Calculated properties

According to r2SCAN+rVV10, Na2ZnSn2As4 in P-4m2 has a D$_{calc}$ of 4.83 g cm⁻³, a signed distance to the hull of all other phases (positive above) of 58 meV/atom, a cohesive energy of 2.88 eV per atom and an electronic DOS g(E$_F$) of 0.07 per eV per atom. According to r2SCAN, Ir$_6$BeZnGa$_4$ in P4mm has a D$_{calc}$ of 15.71 g cm⁻³, a signed distance to the hull of all other phases (positive above) of 16 meV/atom, a cohesive energy of 5.41 eV per atom and an electronic DOS g(E$_F$) of 0.16 per eV per atom. At the r2SCAN+D4 level, BiCdO2Cl in P4mm shows a D$_{calc}$ of 6.42 g cm⁻³ and a signed distance to the hull of all other phases (positive above) of 32 meV/atom. According to PBEsol, Ni$_4$GaSi$_7$ in P$\bar{4}$3m has a D$_{calc}$ of 5.29 g cm⁻³, a signed distance to the hull of all other phases (positive above) of -8 meV/atom and an electronic DOS g(E$_F$) of 0.24 per eV per atom. In experiments on AgBiS2 (phase not stated), the density is 7.02 g/cm³ (300 K, X-ray density). At the r2SCAN+rVV10 level, AgBiS$_2$ in R$\bar{3}$m shows a D$_{calc}$ of 7.23 g cm⁻³, a signed distance to the hull of all other phases (positive above) of -3 meV/atom and a cohesive energy of 3.30 eV per atom. At the r2SCAN level, Rb$_6$Al$_3$H$_4$F$_{11}$ in P$\bar{4}$2m shows a D$_{calc}$ of 2.80 g cm⁻³, a signed distance to the hull of all other phases (positive above) of 21 meV/atom and a cohesive energy of 4.07 eV per atom. At the r2SCAN+rVV10 level, Sr$_3$IrO$_6$ in R$\bar{3}$ shows a D$_{calc}$ of 6.25 g cm⁻³, a signed distance to the hull of all other phases (positive above) of 34 meV/atom and a cohesive energy of 5.38 eV per atom. At the r2SCAN+U level, α-NaCoO$_2$ shows a D$_{calc}$ of 5.08 g cm⁻³ and a signed distance to the hull of all other phases (positive above) of -68 meV/atom. In experiments on CaAl2O4 (orthorhombic), the density is 2.98 g/cm³ (single crystal). At the r2SCAN level, CaAl$_2$O$_4$ in Fd$\bar{3}$m shows a D$_{calc}$ of 3.49 g cm⁻³, a signed distance to the hull of all other phases (positive above) of 148 meV/atom and a cohesive energy of 6.13 eV per atom. According to r2SCAN, Fe2OsAl2 in I4/mmm has a D$_{calc}$ of 9.08 g cm⁻³, a cohesive energy of 5.25 eV per atom and an electronic DOS g(E$_F$) of 0.44 per eV per atom. According to r2SCAN+rVV10, CsInAs in Immm has a D$_{calc}$ of 4.70 g cm⁻³, a signed distance to the hull of all other phases (positive above) of 113 meV/atom and a cohesive energy of 2.64 eV per atom. At the SCAN level, Ba$_3$SiTe$_3$Se$_2$ in P42$_1$2 shows a D$_{calc}$ of 5.17 g cm⁻³. At the r2SCAN level, Ni$_8$Ir$_2$Zn$_8$PbTe$_2$ in I4/mmm shows a D$_{calc}$ of 9.93 g cm⁻³, a signed distance to the hull of all other phases (positive above) of 98 meV/atom, a cohesive energy of 3.54 eV per atom and an electronic DOS g(E$_F$) of 0.52 per eV per atom. According to r2SCAN, UZr$_2$C$_3$ in Immm has a D$_{calc}$ of 9.13 g cm⁻³, a signed distance to the hull of all other phases (positive above) of 10 meV/atom, a cohesive energy of 7.38 eV per atom and an electronic DOS g(E$_F$) of 0.54 per eV per atom. According to r2SCAN, ZrTaC$_2$ in R$\bar{3}$m has a D$_{calc}$ of 10.26 g cm⁻³, a signed distance to the hull of all other phases (positive above) of -19 meV/atom, a cohesive energy of 8.09 eV per atom and an electronic DOS g(E$_F$) of 0.27 per eV per atom. At the r2SCAN level, KGeTaO$_5$ in P$\bar{1}$ shows a D$_{calc}$ of 5.77 g cm⁻³, a signed distance to the hull of all other phases (positive above) of 19 meV/atom and a cohesive energy of 5.86 eV per atom. At the r2SCAN+rVV10 level, AgBi3 in Imm2 shows a D$_{calc}$ of 10.61 g cm⁻³, a signed distance to the hull of all other phases (positive above) of 164 meV/atom, a cohesive energy of 2.54 eV per atom and an electronic DOS g(E$_F$) of 0.43 per eV per atom. At the r2SCAN level, Be2B2O5 in Fdd2 shows a D$_{calc}$ of 2.74 g cm⁻³, a signed distance to the hull of all other phases (positive above) of 99 meV/atom and a cohesive energy of 6.46 eV per atom. According to r2SCAN, Ru$_8$B$_3$ in P6$_3$/mmc has a D$_{calc}$ of 10.67 g cm⁻³, a signed distance to the hull of all other phases (positive above) of 118 meV/atom, a cohesive energy of 6.34 eV per atom and an electronic DOS g(E$_F$) of 0.60 per eV per atom. According to r2SCAN, Mo2GeB2 in Pmmn has a D$_{calc}$ of 7.67 g cm⁻³, a cohesive energy of 5.75 eV per atom and an electronic DOS g(E$_F$) of 0.349 per eV per atom. At the PBEsol level, BaPd$_2$Ga$_2$ in Fddd shows a D$_{calc}$ of 7.41 g cm⁻³, a signed distance to the hull of all other phases (positive above) of 47 meV/atom and an electronic DOS g(E$_F$) of 0.55 per eV per atom. When TiAl2 (I41/amd) is measured, the density is 3.512 g/cm³ (X-ray density). At the OFR2 level, HfGa2-type TiAl$_2$ shows a D$_{calc}$ of 3.62 g cm⁻³ and an electronic DOS g(E$_F$) of 0.34 per eV per atom. At the PBEsol level, FeB-type YPt in Pnma shows a D$_{calc}$ of 11.00 g cm⁻³, a signed distance to the hull of all other phases (positive above) of -91 meV/atom and an electronic DOS g(E$_F$) of 0.57 per eV per atom. According to r2SCAN+rVV10, Lu$_5$Ag$_2$Sb in I4/mcm has a D$_{calc}$ of 10.35 g cm⁻³, a signed distance to the hull of all other phases (positive above) of 13 meV/atom, a cohesive energy of 4.47 eV per atom and an electronic DOS g(E$_F$) of 0.75 per eV per atom. At the r2SCAN level, ScAl$_3$C$_3$ in R3m shows a D$_{calc}$ of 3.30 g cm⁻³ and a cohesive energy of 5.84 eV per atom. According to r2SCAN, SrIr$_2$As$_2$ in I4/mmm has a D$_{calc}$ of 10.25 g cm⁻³, a signed distance to the hull of all other phases (positive above) of 28 meV/atom, a cohesive energy of 5.04 eV per atom and an electronic DOS g(E$_F$) of 0.41 per eV per atom. According to r2SCAN, Li4Zn3S5 in I-4m2 has a D$_{calc}$ of 3.06 g cm⁻³, a signed distance to the hull of all other phases (positive above) of 43 meV/atom and a cohesive energy of 3.33 eV per atom. According to r2SCAN, CaMgInSiAs in P3m1 has a D$_{calc}$ of 3.93 g cm⁻³, a signed distance to the hull of all other phases (positive above) of 81 meV/atom and a cohesive energy of 3.41 eV per atom. When RuSbTe (P21/c) is measured, the density is 8.87 g/cm³ (arsenopyrite type, 298 K, X-ray density). According to r2SCAN+rVV10, arsenopyrite-type RuSbTe has a D$_{calc}$ of 8.75 g cm⁻³, a signed distance to the hull of all other phases (positive above) of -36 meV/atom and a cohesive energy of 4.39 eV per atom. At the r2SCAN level, ZrGeSi in I4$_1$/amd shows a D$_{calc}$ of 6.07 g cm⁻³, a signed distance to the hull of all other phases (positive above) of 9 meV/atom, a cohesive energy of 5.39 eV per atom and an electronic DOS g(E$_F$) of 0.20 per eV per atom. According to HSE06, Ca$_2$NiCuAs$_2$ in P$\bar{6}$m2 has a D$_{calc}$ of 4.92 g cm⁻³. According to r2SCAN, LaNi$_2$GeSb in P4/nmm has a D$_{calc}$ of 8.06 g cm⁻³, a signed distance to the hull of all other phases (positive above) of 8 meV/atom, a cohesive energy of 4.69 eV per atom and an electronic DOS g(E$_F$) of 0.45 per eV per atom.